Simulation summary

Formula, Case, Functional, Remark, Result
"polar orthorhombic (Pca21) HfO2 with La on 12.5% of the cation sites and compensating vacancies on 3.12% of the O sites, with the dopants filling adjacent cation planes in turn, normal to the polar phase's b axis", "stress-free, Hf28La4O62 cell, lowest unconstrained path found for polarization reversal in 32 formula units", HSE06 on r2SCAN+rVV10 geometries, -, calculated band gap (at the transition state) 5.21 eV
layered hexagonal (held flat) GaN with Zn on 16.7% of the cation sites and Ge on 16.7% of the cation sites, "stress-free, one quasi-random Ga32Zn8Ge8N48 cell", HSE06 on r2SCAN+rVV10 geometries, this method missed its lab check, calculated band gap (counting any defect levels) 2.03 eV
parallel two-layer stack with SnSe2 (AbC) below and MgBr2 (BcA) above, "sites lettered from the bottom, anions in capitals, strained to a common lattice", HSE06 on r2SCAN+rVV10 geometries, not checked against measurements, calculated band gap 1.46 eV
parallel bilayer of GaSe-type AlSe in AbbA BccB stacking, "sites lettered from the bottom, anions in capitals", HSE06 on r2SCAN+rVV10 geometries, not checked against measurements, calculated band gap 2.33 eV
bilayer of GaSe-type GaInS2 (S-Ga-In-S from the bottom) on PtSe2 in AbC AbbA stacking, "sites lettered from the bottom, anions in capitals, strained to a common lattice", HSE06 on r2SCAN+rVV10 geometries, not checked against measurements, calculated band gap 1.94 eV
non-polar orthorhombic (Pbcn) HfO2 with Sc on 6.25% of the cation sites and V on 6.25% of the cation sites, "stress-free, one quasi-random Hf28Sc2V2O64 cell", PBEsol, not checked against measurements, calculated band gap (counting any defect levels) 2.24 eV
Sn-alloyed polar Pca2₁ HfO2 with Sn on 6.25% of cation sites, "clamped to the polar phase's (111) plane at -2% biaxial strain, in its own lowest orientation, one quasi-random Hf30Sn2O64 cell", HSE06 on r2SCAN+rVV10 geometries, not checked against measurements, calculated band gap (counting any defect levels) 5.72 eV
antipolar o-ZrO2 (Pbca) with Ce substituted at 12.5% of the cation sites, "clamped to the polar phase's (111) plane at -2% biaxial strain, in its own lowest orientation, one quasi-random Zr28Ce4O64 cell", PBEsol, not checked against measurements, calculated band gap (counting any defect levels) 2.20 eV
Be-Zr co-doped wurtzite AlN with 16.7% Be and 16.7% Zr on the cation sites, "stress-free, one quasi-random Al32Be8Zr8N48 cell", HSE06 on r2SCAN+rVV10 geometries, this method missed its lab check, calculated band gap (counting any defect levels) 3.36 eV
wurtzite GaN with 4.17% Dy on the cation sublattice, "stress-free, one quasi-random Ga46Dy2N48 cell, uniform polarization reversal through the layered hexagonal structure", HSE06 on r2SCAN+rVV10 geometries, 4f levels left out, calculated band gap (at the transition state) 2.63 eV
2L GaSe in the parallel AbbA BccB structure, "at -2% biaxial strain, sites lettered from the bottom, anions in capitals", LDA, not checked against measurements, calculated band gap 1.84 eV
monoclinic P21/c Hf0.5Zr0.5O2 co-doped with Al (6.25%) and P (6.25%) on the cation sublattice, "stress-free, one quasi-random Hf14Zr14Al2P2O64 cell", PBEsol, not checked against measurements; a more distorted form of the stress-free monoclinic phase is lower, calculated band gap (counting any defect levels) 3.73 eV
bilayer of boron phosphide on WSSe (Se-W-S from the bottom) in AbA Ba stacking, "sites lettered from the bottom, anions in capitals, strained to a common lattice", r2SCAN+rVV10, not checked against measurements, calculated band gap 1.15 eV
"Pbcn-phase HfO2 with Y and Ta substituting 6.25% and 6.25% of the cations, respectively", "clamped to the polar phase's (001) plane at 0% biaxial strain, in its own lowest orientation, one quasi-random Hf28Y2Ta2O64 cell", HSE06 on r2SCAN+rVV10 geometries, not checked against measurements, calculated band gap (counting any defect levels) 5.82 eV
zinc blende AlN with Li on 8.33% of the cation sites and Si on 16.7% of the cation sites, "stress-free, one quasi-random Al36Si8Li4N48 cell", HSE06 on r2SCAN+rVV10 geometries, this method missed its lab check, calculated band gap (counting any defect levels) 1.97 eV
antipolar orthorhombic (Pbca) HfO2 with La on 6.25% of the cation sites and compensating vacancies on 1.56% of the O sites, "clamped to the polar phase's (111) plane at 0% biaxial strain, in its own lowest orientation, one quasi-random Hf30La2O63 cell", HSE06 on r2SCAN+rVV10 geometries, not checked against measurements, calculated band gap (counting any defect levels) 5.19 eV
polar orthorhombic (Pca21) HfO2 with In on 6.25% of the cation sites and compensating vacancies on 1.56% of the O sites, "clamped to the polar phase's (001) plane at +2% biaxial strain, in its own lowest orientation, one quasi-random Hf30In2O63 cell", HSE06 on r2SCAN+rVV10 geometries, not checked against measurements, calculated band gap (counting any defect levels) 5.08 eV
polar orthorhombic (Pca21) HfO2 with Er on 6.25% of the cation sites and compensating vacancies on 1.56% of the O sites, "clamped to the polar phase's (111) plane at 0% biaxial strain, in its own lowest orientation, one quasi-random Hf30Er2O63 cell", r2SCAN+rVV10, not checked against measurements; 4f levels left out, calculated band gap (counting any defect levels) 3.81 eV
Lu-doped tetragonal (P42/nmc) ZrO2 with Lu on 6.25% of cation sites and compensating vacancies on 1.56% of O sites, "clamped to the polar phase's (111) plane at +2% biaxial strain, in its own lowest orientation, one quasi-random Zr30Lu2O63 cell", HSE06 on r2SCAN+rVV10 geometries, not checked against measurements, calculated band gap (counting any defect levels) 5.61 eV
"Be+Sn co-substituted rocksalt AlN (cation-site fractions: 16.7% Be, 16.7% Sn)", "stress-free, one quasi-random Al32Be8Sn8N48 cell", HSE06 on r2SCAN+rVV10 geometries, this method missed its lab check, calculated band gap (counting any defect levels) 4.17 eV
antipolar orthorhombic (Pbca) ZrO2 with In on 6.25% of the cation sites and compensating vacancies on 1.56% of the O sites, "clamped to the polar phase's (001) plane at +2% biaxial strain, in its own lowest orientation, one quasi-random Zr30In2O63 cell", LDA, not checked against measurements, calculated band gap (counting any defect levels) 3.38 eV
"HfO2 (polar orthorhombic, No. 29) doped with Sc and P on 6.25% and 6.25% of the cation sites respectively", "stress-free, one quasi-random Hf28Sc2P2O64 cell, uniform polarization reversal through the tetragonal structure", HSE06 on r2SCAN+rVV10 geometries, the tetragonal structure is distorted, calculated band gap (at the transition state) 5.65 eV
"ZrO2 (polar orthorhombic, No. 29) doped with Si and Ce on 3.12% and 3.12% of the cation sites respectively", "stress-free, one quasi-random Zr30SiCeO64 cell", HSE06 on r2SCAN+rVV10 geometries, not checked against measurements, calculated band gap (counting any defect levels) 3.96 eV
"HfO2 (polar orthorhombic, No. 29) doped with Ba and Ta on 3.12% and 6.25% of the cation sites respectively", "stress-free, one quasi-random Hf29Ta2BaO64 cell, uniform polarization reversal through the tetragonal structure", HSE06 on r2SCAN+rVV10 geometries, -, calculated band gap (at the transition state) 5.43 eV